DFT results

compound, symmetry, theory, calculated band-gap energy [eV]
As3CsO6, P21, HSEsol, 5.05